Computed values

Formula  Space group  Case  Functional  Remark  Electron affinity [eV]  measured
hexagonal diamond Si(0001)  -  9.5 Å film, hydrogen-capped  SCAN  -  3.7  -
KLaTi2O6(100)  #121  10.9 Å film  vdW-DF-cx  -  3.8  -
alumotantite (AlTaO4)  -  (010)-oriented surface, 11.3 Å film  AM05  -  3.7  -
zinc-blende CdSe  F-43m  (110) surface, 12.9 Å film  PBE0@PBE  -  4.0  CdSe (hexagonal, P63mc): electron affinity 4.95 eV
TiCl3  -  Sn-on-Ti substitution in a sheet, 25% Sn  DFT-PBE  -  5.3  -
rhombohedral BN  -  atomically thin sheet, 1 layer  vdW-DF-cx  -  1.5  BN (cubic, F-43m): electron affinity -0.3 eV
Al2PAs(11-20)  #160  9.9 Å film  PBE+D3  -  4.4  -
WMoSe3Te  #31  atomically thin sheet, 2 layers  optB88-vdW  doubtful  4.6  -
epsilon-GaTe  #187  atomically thin sheet, 3 layers  DFT (LDA)  -  4.3  -
Zr2RuFeSe2(11-20)  #160  4.2 Å film  DFT-PBE  doubtful  3.3  -
InSb3Te6  #8  atomically thin sheet, 1 layer  PBE+D3  doubtful  4.4  -
zinc-blende InSb(110)  #216  11.7 Å film  DFT-PBE  -  4.0  electron affinity 4.59 eV (single crystal, (110) face, photoelectric threshold minus gap)
CaF2  -  (010)-oriented film, about 7 Å thick, with H for the outermost F  PBEsol+D3(BJ)  -  1.0  -
Li2Zn2PAs(11-20)  #160  6.2 Å film  DFT-HSE06  -  3.3  -
Cs2O  -  (11-20)-oriented film, about 8 Å thick, with K for the outermost Cs  PBE+D3(BJ)  -  1.4  -
InScAl2O6(001)  #14  7.7 Å film  DFT-r2SCAN  -  4.0  -
Sb2SSeTe  P21/m  sheet, 2 layers  DFT-HSE06  -  4.4  -
Pt2TeS3  -  atomically thin sheet  HSE06@PBE  -  4.2  -
ScGe2SbSe5  -  atomically thin sheet  WC  doubtful  4.1  -
SiGeO4  P21  (100) surface, 4.4 Å film  DFT-PBEsol  -  4.1  -
CdS  -  (11-20)-oriented film, about 8 Å thick  HSE06@PBE  -  4.1  -
ferroelectric LiTaO3(11-20)  #161  10.4 Å film  PBE0@PBE  -  2.3  -
MgO  -  (001) film, about 8 Å thick  HSE06@PBE  -  1.4  -
Ga2TeSe  #160  atomically thin sheet, 3 layers  HSE06@PBE  doubtful  3.6  -